First-principles data

r2SCAN+U predicts that CsCr(CO3)2 (R-3) has an average linear thermal expansion coefficient at 300 K from r2SCAN+U in the full quasi-harmonic approximation of 11.8 10⁻⁶/K and an absolute ratio of negative to positive phonon contributions to thermal expansion at 300 K (r2SCAN+U) of 0.0 %.
r2SCAN+U, fully quasi-harmonic predicts that MgNiO2 (R-3m) has an average linear thermal expansion coefficient at 300 K from r2SCAN+U in the full quasi-harmonic approximation of 10.4 10⁻⁶/K.